Relaxed structures from a DFT study of Ca on Y's site next to N on O's site in Y2O3 (Ia-3); on the Y site with 6 O at a mean 2.28 Å

They can include metastable forms, forms that only their symmetry keeps from distorting, and reference structures, such as a clean host or a free molecule. Many lattices were held, and may come from another functional. Learned potentials proposed many of the starting structures, and made any amorphous part.

A supercell with the defect (1 Ca, 1 N, 95 O and 63 Y atoms, charge -1, net moment 1 μB), relaxed in HSE06:
160
Lattice="0 -10.6089 -10.6089 -10.6089 10.6089 0 10.6089 0 -10.6089" pbc="T T T"
O 6.787 -6.682 -20.168
O 9.555 -9.116 -19.824
O 1.382 -1.042 -19.713
Y 7.604 -5.301 -18.564
Y -2.3 -0.003 -18.567
Y 5.3 -2.645 -18.216
Y -0.003 2.652 -18.216
O 9.225 -6.347 -17.405
O 3.922 -4.255 -17.405
O 1.381 1.048 -17.399
O 6.344 -6.792 -17.296
O 1.04 -3.814 -17.29
O -1.038 -1.488 -17.29
O 6.794 -3.919 -16.962
O -1.487 1.381 -16.952
O 3.811 -1.377 -16.949
Y 5.299 -10.605 -15.909
Y 7.956 -7.606 -15.913
Y 0.009 -5.321 -15.9
Y 5.31 -5.295 -15.91
Y 2.65 -3.002 -15.914
Y -2.65 -2.303 -15.913
Y 0 0.001 -15.914
Y 2.651 2.304 -15.913
O 3.833 -6.656 -14.881
O -1.486 -3.922 -14.867
O 9.114 -3.927 -14.875
O 1.49 -1.379 -14.868
O -3.796 1.38 -14.871
O 3.959 -9.517 -14.483
O 4.259 -3.805 -14.532
O -4.254 -1.492 -14.532
O 6.34 -1.489 -14.533
O 1.045 1.49 -14.531
O -1.041 3.813 -14.534
O 6.692 -6.345 -14.431
O 1.383 -4.258 -14.422
O -1.377 -1.044 -14.423
O 3.922 1.045 -14.421
Y 5.297 -7.962 -13.62
Y 0 -2.654 -13.611
Y -2.308 -5.299 -13.255
Y 2.999 -5.312 -13.261
Y -3 0 -13.262
Y 2.303 0 -13.261
Y 7.615 0.002 -13.263
Y -2.3 5.308 -13.263
Y 5.305 -2.654 -12.913
Y -5.312 -2.644 -12.907
Y -0.001 2.653 -12.912
Y -0.011 -7.938 -12.836
O 1.381 -6.3 -12.063
O -3.927 -4.258 -12.091
O 6.681 -4.264 -12.101
O -6.648 -1.082 -12.058
O 3.923 -1.046 -12.102
O -1.378 1.043 -12.102
O 1.381 4.257 -12.102
O 4.257 -6.795 -11.992
O -1.046 -3.803 -11.986
O 1.046 -1.49 -11.993
O -4.258 1.489 -11.993
O 6.338 1.49 -11.989
O 4.261 3.812 -11.989
O -1.058 6.783 -11.993
O 3.817 -3.925 -11.654
O -3.799 -1.377 -11.651
O 6.796 -1.384 -11.657
O 1.49 1.38 -11.655
O -1.489 3.92 -11.655
O 1.431 -9.175 -11.585
O -1.521 -6.655 -11.619
Y 2.641 -7.607 -10.606
Y -0.004 -5.29 -10.593
Y 5.303 -5.309 -10.61
Y -2.656 -2.996 -10.608
Y -7.962 -2.292 -10.626
Y 2.653 -2.307 -10.611
Y -5.315 -0.006 -10.617
Y 0.001 0 -10.608
Y 5.307 -0.004 -10.615
Y -2.655 2.3 -10.612
Y 7.95 2.299 -10.598
Y 2.651 3.002 -10.61
Y 0.001 5.311 -10.615
Y -2.649 7.605 -10.61
O 1.493 -3.919 -9.559
O -1.486 -1.377 -9.572
O -6.79 1.385 -9.558
O 3.817 1.378 -9.583
O -3.812 3.922 -9.565
O 1.486 6.684 -9.563
O -1.499 9.22 -9.552
O 1.039 -6.781 -9.213
O -4.266 -3.812 -9.227
O -6.348 -1.481 -9.211
O 4.266 -1.5 -9.238
O -1.044 1.49 -9.237
O 1.041 3.816 -9.237
O -4.257 6.788 -9.228
O -1.387 -4.248 -9.109
O 1.384 -1.05 -9.128
O -3.921 1.048 -9.119
O 6.684 1.038 -9.122
O -6.68 4.264 -9.112
O 3.919 4.259 -9.12
O -1.38 6.342 -9.12
Y -0.001 -2.65 -8.305
Y -5.302 2.651 -8.305
Y 5.308 2.651 -8.316
Y 0.002 7.959 -8.308
Y 2.305 -5.304 -7.951
Y -7.608 0.002 -7.959
Y -2.307 0.002 -7.96
Y 3.011 -0.005 -7.966
Y -2.997 5.3 -7.953
Y 2.299 5.312 -7.963
Y 0.005 2.647 -7.612
Y -5.3 7.954 -7.607
O -3.932 -1.037 -6.793
O 1.392 1.047 -6.848
O -1.377 4.26 -6.785
O -6.678 6.343 -6.796
O -3.915 9.554 -6.798
O 1.043 -3.82 -6.69
O -1.071 -1.508 -6.707
O -6.348 1.494 -6.681
O 4.294 1.463 -6.727
O -4.254 3.811 -6.681
O 3.822 -1.388 -6.358
O -1.493 1.38 -6.365
O 1.493 3.934 -6.369
O -9.118 3.924 -6.342
O -3.81 6.681 -6.347
Y -0.001 -5.298 -5.302
Y -2.653 -2.302 -5.303
Y -5.305 0.001 -5.302
Y 0.021 -0.032 -5.324
Y 2.7 2.325 -5.342
Y -2.639 2.995 -5.296
Y -5.303 5.304 -5.303
Y -7.964 7.613 -5.301
O 1.439 -1.423 -4.33
O -3.817 1.382 -4.258
O -6.792 3.922 -4.261
N 0.979 1.627 -3.986
O -1.058 3.826 -3.905
O -6.347 6.792 -3.922
O -1.397 -1.051 -3.823
O -3.927 4.262 -3.809
O -9.228 6.335 -3.812
Y 0.015 -2.628 -3.002
Y -5.304 2.653 -3
Y -7.607 5.306 -2.654
Ca 2.337 -0.005 -2.643
O -1.414 1.042 -1.459
O -9.603 9.069 -1.339
O -6.801 6.671 -1.041
Y 0.012 -0.005 -0.019
Y -5.309 5.308 0
